Crystal & Symmetry & Case & Theory & Remark & Result \\
\hline
bare monoclinic HfO2(-111) & - & surface O atom (bonded to 2 Hf, and to Zn of the adsorbate; level with the adsorbate-free surface's top heavy atom) beside intact adsorbed ZnEt2, coverage 0.76 per nm² & PBEsol ΔSCF on r2SCAN+rVV10 geometries & its lab check passed, but had no case like this & O 1s XPS binding energy referred to the vacuum level of the surface before adsorption and calibrated to a single measured peak 534.80 eV; ΔE$_{B}$(O 1s) relative to the substrate line -0.85 eV \\
self-trapped holes (a peroxide at charge +2) in amorphous In-Ga-Zn oxide (In:Ga:Zn = 5:1:3) & - & on atoms within a few Å of an O site at the top of the valence band, originally bonded to Zn at 1.89 Å, In at 2.07 Å, In at 2.24 Å, In at 2.24 Å & HISS & a learned potential made the glass; not checked against measurements, and a related check on crystals missed; a single hole may be bound too weakly; one site in one model & effective two-electron correlation energy (U_eff) -0.83 eV \\
interstitial C at the coincidence interface of tetragonal WSi2(110) with Si-terminated 3C-SiC(111) & - & one solute atom per 0.71 nm², matched at 4:9 surface cells, rotated by 0.2°, SiC strained by -1.7% and -2.5% & RPBE & the same calculation in r2SCAN missed its lab check; an idealized interface, with no sites tried inside the SiC & Rice-Wang strengthening energy per solute atom (positive = strengthening, negative = embrittling), solute remaining on the WSi$_{2}$ surface -0.20 eV \\
amorphous SiO$_{2}$ film surface with an areal OH density of 4.1/nm² & - & reaction [C4H10O3P]* + Mo(cht)(CO)3 → [C4H10O3P]Mo(cht)(CO)2* + CO (Mo(cht)(CO)3 = tricarbonyl(cycloheptatriene)molybdenum) at a full inhibitor layer of butylphosphonic acid (bound by BuPO3H2 + OH* → PC4H10O3* + H2O; 3.4 per nm²), slab cell with a surface area of 1.45 nm² & optB88-vdW//r2SCAN+rVV10 & not checked against measurements; one patch of a glass that a learned potential made; the slab has a lower form & energy of the adsorbed products relative to the separated reactants 0.33 eV \\
amorphous Ga-Zn oxide (Ga:Zn = 1:5) & - & Zn atom (bonded to 4 O; 3.42 Å from the defect) at an O vacancy holding two H (charge 0; as two H on metals; the missing O was bonded to 4 Zn; nearest metals Zn at 1.7 Å, Zn at 1.8 Å, Zn at 2.8 Å, Zn at 2.9 Å and Zn at 3.7 Å) & DFT (r2SCAN) & not checked against measurements; a learned potential made the glass; with the core hole its sign may differ & initial-state chemical shift of the Zn 1s binding energy from its mean in the defect-free film -0.24 eV; initial-state contribution to the Zn 1s binding energy shift, referenced to the same atom with no defect present -0.04 eV \\
β-Si$_{3}$N$_{4}$ & - & C-on-N substitution, 3-coordinate N site, mean N–Si bond length 1.73 Å, spin-only moments 1 μB (charge 0) and 0 μB (charge -1), charge -1 in a higher-lying local minimum & DD-r2SCAN & such values missed their lab check & Franck–Condon energy E$_{FC}$ in final charge state 0, from the ground-state geometry of initial charge state -1 0.87 eV; Huang–Rhys factor for lattice relaxation after the charge-state change -1 → 0, evaluated in charge state 0 10; ħω_eff, charge state q = 0, along the 0/-1 configuration coordinate 75 meV; Franck–Condon energy E$_{FC}$ in final charge state -1, from the ground-state geometry of initial charge state 0 0.90 eV; Huang–Rhys factor for lattice relaxation after the charge-state change 0 → -1, evaluated in charge state -1 10; ħω_eff, charge state q = -1, along the 0/-1 configuration coordinate 80 meV \\
isolated system of one neutral hydrogen atom and one neutral chlorine atom & - & CM-frame energies, classical scattering off the repulsive wall of the lowest electronic state found & scalar-relativistic PBE0 & not checked against measurements & momentum-transfer cross section at 100 eV 0.732 Å²; momentum-transfer cross section at 300 eV 0.299 Å²; momentum-transfer cross section at 1000 eV 0.0834 Å²; momentum-transfer cross section at 3000 eV 0.0216 Å² \\
oxidation of the Ge–Si bond in the SiGe cluster model GeH$_{2}$(SiH$_{3}$)-SiH$_{3}$ by HO$_{2}$⁻ in water & - & 1 further explicit water, etchant at 1 mol/L, multistep oxidation & DLPNO-CCSD(T)/CBS//B3LYP-D4 plus ωB97M-V/SMD solvation & this method missed its lab check; with so few waters the separated reactants lie too high, so the etchant seems too reactive; ωB97M-V's barriers for Ge and SiGe are far above those from measured etch rates & Gibbs free energy barrier at 25 °C (largest rise from the reactants or any preceding minimum) 32.0 kJ mol⁻¹; log10 k (Eyring, per bond, k in s⁻¹, 25 °C, 1 M etchant) 7.2 \\
gaseous ZrCpMe & - & name: (cyclopentadienyl)(methyl)zirconium & ωB97X-D3(BJ) & - & ZPVE 3.184 eV \\
gas-phase dissociation InMe(NHtBu) → InMe + NHtBu & - & - & r2SCAN-D4//ωB97X-D3(BJ) & not checked against measurements & dissociation energy at 0 K 1.38 eV \\
amorphous indium gallium zinc oxide with an atomic ratio of In:Ga:Zn = 1:3:6 & - & Ga atom (neighbours O at 1.81, 1.85, 1.90 and 1.92 Å; nearest metal In at 2.91 Å; 2.73 Å from the defect) at interstitial H (charge 0; as H on metal; nearest metals Zn at 1.8 Å, Zn at 2.4 Å, Ga at 2.7 Å, Ga at 2.8 Å and In at 3.3 Å) & LAK on r2SCAN geometries & a learned potential made the glass; the structure isn't a minimum in HSE06; the isotropic part lacks core polarization; this form is never the stable one in HSE06 & A$_{iso}$(⁶⁹Ga) -26.3 MHz; principal ⁶⁹Ga hyperfine coupling constant of smallest magnitude -25.6 MHz; ⁶⁹Ga hyperfine principal value (intermediate in magnitude) -25.9 MHz; gallium-69 principal hyperfine parameter A of largest magnitude -27.3 MHz \\
non-crystalline Ga$_{2}$O$_{3}$ & - & Ga atom (bonded to 6 O; to 5 O without the defect; 3.71 Å from the defect) at an O vacancy holding one H (charge +1; as H on metal; the missing O was bonded to 3 Ga; nearest metals Ga at 1.9 Å, Ga at 2.2 Å, Ga at 2.3 Å, Ga at 3.3 Å and Ga at 3.7 Å) & LAK on r2SCAN geometries & such values missed their lab check; a learned potential made the glass & ⁷¹Ga QCC (C_Q) 13.4 MHz \\
amorphous In-Ga-Zn oxide (In:Ga:Zn = 1:2:1) & - & O atom (bonded to 4 In; 3.27 Å from the defect) at an O vacancy (charge 0; the missing O was bonded to 1 In, 2 Ga and 1 Zn; nearest metals Ga at 1.6 Å, In at 1.7 Å, Ga at 2.5 Å, Zn at 2.6 Å and In at 3.8 Å) & DFT (r2SCAN) & not checked against measurements; a learned potential made the glass; with the core hole its sign may differ & initial-state chemical shift of the O 1s binding energy from its mean in the defect-free film 0.00 eV; initial-state contribution to the O 1s binding energy shift, referenced to the same atom with no defect present 0.03 eV \\
Au & Fm$\bar{3}$m, #225 & (110)[001] shear loading, all other σ$_{ij}$ = 0 & DFT (r2SCAN) & - & minimum phonon frequency over q-points commensurate with a small supercell at a shear strain of 7% (excluding acoustic modes at Γ, imaginary given as negative) 1.09 THz \\
AlMe2Cl adsorbed on amorphous Al2O3 with 7.2 F per nm² & - & undissociated, 0.90 molecules/nm² & RPBE-D3//r2SCAN+rVV10 & not checked against measurements; one small patch, and a learned potential made the glass; the surface is metastable, as it has a lower form; a bond of the surface opens & ΔE$_{ads}$ relative to ½ [Al(CH3)2Cl]2(g) -1.14 eV \\
second transition state in the aqueous cleavage of the Hf-O bond of Hf(OH)3-OZr(OH)3 (a cluster model of doped or mixed HfO2) by HF2⁻ & - & 3 further explicit waters, etchant at 1 mol/L, a path on which the metal first binds the new group; at this point: Hf-F forms and H transfer & B3LYP-D4/C-PCM & - & Hf–O_LG distance (LG: leaving group) 1.976 Å; imaginary-mode frequency ν$_{i}$ (magnitude) 74 1/cm; length of the forming Hf–F bond 3.343 Å; angle of the bond being formed to the leaving-group bond 67 deg \\
wurtzite GaN doped with 33.3% Sc on the cation sites & - & (0001) layer biaxially strained by +2%, one Ga$_{32}$Sc$_{16}$N$_{48}$ quasirandom cell, no configurational averaging & DFT (PBEsol) & not checked against measurements & longitudinal sound velocity v$_{33}$^D 6.63 km s⁻¹ \\
amorphous Ga-Zn oxide (Ga:Zn = 5:1) & - & O atom (bonded to 2 Ga and 1 Zn at 1.88 to 1.92 Å), defect-free, quenched sample 2 & r2SCAN with semicore states & such values missed their lab check; a learned potential made the glass & ¹⁷O C_Q 3.93 MHz \\
gas-phase dissociation SiH2=NH → SiH2 + NH & - & parent molecule: silanimine & r2SCAN-D4//ωB97X-D3(BJ) & not checked against measurements & dissociation energy at 0 K 4.71 eV \\
single Ru adatom on the Ru_0.75Ir_0.25 surface alloy on Ru(0001) (alloyed in the top layer only) & - & - & r2SCAN+rVV10 & this method missed its lab check on metal adatoms; the program warned about an electronic state; functionals disagree on its spin; the added element's arrangement is assumed & adatom adsorption energy, E$_{ads}$ = E(slab+atom) − E(slab) − E(atom) -5.126 eV \\
single Mn adatom on suspended graphene with one C vacancy, biaxially stretched by 2% & - & in its adsorbed configuration & r2SCAN+rVV10 & this method missed its lab check & magnitude of z relative to the sheet midplane 1.01 Å \\
Σ29 (520)[001] symmetric tilt grain boundary in CsCl-type IrAl & - & - & DFT (PBEsol) & not checked against measurements & ideal work of separation 3.75 J m⁻² \\
short-circuited TiN(111)/Pca2_1-Hf$_{0.5}$Zr$_{0.5}$O$_{2}$(001)/TiN(111) heterostructure with each electrode terminated by its Ti plane & - & 8 cation planes thick, ordered alloy, rock-salt TiN strained to fit the film, abrupt single-domain model, polarization counted from cubic fluorite, polarized from bottom to top, with one O vacancy between cation planes 7 and 8 from the bottom, on a site that is threefold in the bulk, one per 79 Å², neutral cell, planes counted from the interface that the polarization points away from & r2SCAN+rVV10 & not checked against measurements; the film became distorted at an interface & Fermi-level-referenced band shift from the defect at cation plane 1 0.00 eV; Fermi-level-referenced band shift from the defect at cation plane 2 0.03 eV; Fermi-level-referenced band shift from the defect at cation plane 3 0.05 eV; Fermi-level-referenced band shift from the defect at cation plane 4 0.07 eV; Fermi-level-referenced band shift from the defect at cation plane 5 0.08 eV; Fermi-level-referenced band shift from the defect at cation plane 6 0.08 eV \\
an isolated pair of neutral Tc and Os atoms & - & lowest electronic state found, positive if the Os end is positive & scalar-relativistic r2SCAN & - & electric dipole moment μ(r = 0.35 Å) 2.11 D; electric dipole moment μ(r = 0.4 Å) -4.14 D; electric dipole moment μ(r = 0.45 Å) 0.36 D; electric dipole moment μ(r = 0.5 Å) -0.83 D; electric dipole moment μ(r = 0.6 Å) -3.63 D; electric dipole moment μ(r = 0.7 Å) 0.70 D \\
Y/Nb co-substituted ZrO$_{2}$ (monoclinic, P21/c) with cation fractions of 6.25% and 6.25%, respectively & - & lattice-matched to the polar phase's (001) plane under 0% biaxial strain, own minimum-energy orientation, cation disorder from a single Zr$_{28}$Y$_{2}$Nb$_{2}$O$_{64}$ SQS & DFT (PBEsol) & not checked against measurements & energy above the polar Pca2_1 film -41.1 meV per formula unit \\
gaseous HfF2(OH)⁻ & - & anion of: difluoro(hydroxo)hafnium & ωB97M-V//ωB97X-D3(BJ) & - & ground-state multiplicity 1 \\
c-BN & - & interstitial Zn, charge +2, defect conc. 1E20 cm-3, w/o free-carrier scattering & HSE06 (partly with r2SCAN force constants) + T-matrix and Boltzmann transport & the same calculation in r2SCAN missed its lab check on dopants that give free carriers; the defect's scattering is probably a little low; from a small supercell, whose images affect the defect strongly & average inverse relaxation time for phonon-defect scattering at 3 THz (force-constant change ΔK only) 0.26 ns⁻¹; average inverse relaxation time for phonon-defect scattering at 4 THz (force-constant change ΔK only) 0.83 ns⁻¹; average inverse relaxation time for phonon-defect scattering at 6 THz (force-constant change ΔK only) 4.5 ns⁻¹; average inverse relaxation time for phonon-defect scattering at 8 THz (force-constant change ΔK only) 17 ns⁻¹; average inverse relaxation time for phonon-defect scattering at 12 THz (force-constant change ΔK only) 140 ns⁻¹; average inverse relaxation time for phonon-defect scattering at 16 THz (force-constant change ΔK only) 200 ns⁻¹ \\
a-InGaO (In:Ga = 1:2) & - & O atom (bonded to 3 Ga; 2.45 Å from the defect) at an O vacancy holding two H (charge 0; as two H on metals; the missing O was bonded to 4 Ga; nearest metals Ga at 1.6 Å, Ga at 2.1 Å, Ga at 2.3 Å, Ga at 2.3 Å and Ga at 3.2 Å) & DFT (r2SCAN) & such values missed their lab check; a learned potential made the glass & ¹⁷O C_Q 5.61 MHz; EFG asymmetry parameter η 0.48 \\
C & Fd$\bar{3}$m, #227 & substitutional Ca & DFT (r2SCAN) & the spin is unsure & m$_{loc}$(Ca), q = -1, PAW-sphere projection 0.13 μB \\
amorphous In-Ga-Zn oxide (In:Ga:Zn = 3:1:1) & - & O atom (neighbours Ga at 1.88 Å (which has 4 O), In at 2.10 Å (4 O), In at 2.12 Å (5 O); 2.56 Å from the defect) at an O vacancy (charge +2; the missing O was bonded to 3 In; nearest metals In at 2.6 Å, In at 2.6 Å, In at 2.7 Å, In at 3.1 Å and In at 3.5 Å) & r2SCAN with half a core hole & such values missed their lab check; a learned potential made the glass & change in oxygen K-edge X-ray absorption onset energy from that of the same atom without the defect -0.21 eV; O K-edge XANES centroid shift (same atom, with defect minus without) -0.26 eV \\
Si$_{2}$Cl$_{6}$(ads) on IrSi(011) (b < a < c setting) with outermost Si layer & - & - & RPBE//rev-vdW-DF2 & the same calculation in rev-vdW-DF2 missed its lab check & energy of adsorption (negative = exothermic) 0.40 eV; reaction energy to form it from the gases HCl, SiH$_{4}$ and H$_{2}$ -3.61 eV \\
adlayer of Cp on Si-terminated ZrSi2(021) (axes c < a < b) & - & lateral cell area: 1.53 nm² & optB88-vdW//rev-vdW-DF2 & not checked against measurements & ΔE$_{f}$ per adsorbate at 0.7 nm^-2 vs. CH$_{4}$(g) and H$_{2}$(g), mean 4.98 eV; ΔE$_{f}$ per adsorbate at 1.3 nm^-2 vs. CH$_{4}$(g) and H$_{2}$(g), mean 5.00 eV; ΔE$_{f}$ per adsorbate at 2.0 nm^-2 vs. CH$_{4}$(g) and H$_{2}$(g), mean 5.09 eV; ΔE$_{f}$ per adsorbate at 2.6 nm^-2 vs. CH$_{4}$(g) and H$_{2}$(g), mean 5.25 eV; ΔE$_{f}$ per adsorbate at 3.3 nm^-2 vs. CH$_{4}$(g) and H$_{2}$(g), mean 5.41 eV; ΔE$_{f}$ per adsorbate at 3.9 nm^-2 vs. CH$_{4}$(g) and H$_{2}$(g), mean 5.45 eV \\